First-principles data

Br1 I2 Pb1 Rb1 (Pmmm) / optB88-vdW / electron band mass: 0.25 m_0